Calculated properties

Compound, Symmetry, Case, Functional, Cell volume per atom [Å^3/atom]
W3GeSi5, Fmm2, under 2.5 GPa pressure, GGA-PBEsol, 13.5
ZnHfO3, Cm, -, GGA-PBE, 12.4